Computed values

At the r2SCAN+rVV10 level, the reaction Ru(EtCp)2 → C14H17Ru* + H* (by C-H scission; Ru(EtCp)2 = bis(ethylcyclopentadienyl)ruthenium) at a full inhibitor layer of (dimethylamino)trimethylsilane (bound by SiMe3(NMe2) → SiC5H14N* + ½ H2; 1.9 per nm²), less one molecule per cell, on bare Cu(110) (1.08 nm² cell) shows a transition-state Bader charge of the reacting Cu atom of 0.21 e, a transition-state Bader charge of the reacting C atom of -0.30 e and a transition-state Bader charge of the reacting H atom of -0.05 e.